Calculated properties

Ti3CdC2 [P-3m1] was studied in DFT (r2SCAN), where its shear strain at maximum shear stress equals 14 % and its ideal strength τ_max for (001)[100] shear equals 5.5 GPa.